DFT results

[PBE] W2Ag in Fmmm, orthorhombic: near-Fermi-level density of states (DOS, window half-width ≈ 0.2 eV) = 0.724 states/eV per atom, avg. Fermi velocity vF = 4.980 10⁵ m/s
[PBEsol] Ti2HfCN2 in Imm2, orthorhombic, uniaxially strained by -1% along [100]: near-Fermi-level density of states (DOS, window half-width ≈ 0.2 eV) = 0.355 states/eV per atom, strain energy Es = 1.435 meV atom⁻¹, uniaxial tensile stress (negative in compression) = -4.547 GPa